{"compound": "α-cristobalite SiO2(101) with 4.9 F per nm²", "system": "etch step (*O)2SiF2 + HCl(g) → (*O)SiClF2 + *OH (HCl breaking the Si-O back bond; once the site has reacted with 1 HF), 1.63 nm² cell", "method": "HSE06-D3(BJ)//r2SCAN+rVV10", "computed initial thin-slab band gap including surface states [eV]": 8.18, "E_HOMO − E_vac of the slab before reaction [eV]": -10.19, "LUMO level of the slab before the etch step (E_vac = 0) [eV]": -2.01, "computed band gap of the thin slab at the transition state, including surface states [eV]": 6.90, "computed E_gap (thin slab, incl. surface states, products adsorbed) [eV]": 8.07}
{"compound": "otherwise passivated Si(001)-(2×1):Cl surface", "system": "reaction SnCl2(g) → SnCl2* (addition to dangling bonds; the Sn atom bridges the two sites) at the two atoms of one dimer (bare Si and bare Si), 2.36 nm² cell", "method": "HSE06-D3(BJ)//r2SCAN+rVV10", "remark": "its k-points omit Γ, so the gap may be too wide", "computed band gap of the thin slab before the reaction step (surface states included) [eV]": 1.56, "E_HOMO − E_vac of the slab before the reaction step [eV]": -6.31, "vacuum-aligned lowest empty level of the slab before the surface reaction [eV]": -4.75, "computed energy gap of the thin slab including surface states with the products bound to the surface [eV]": 2.29}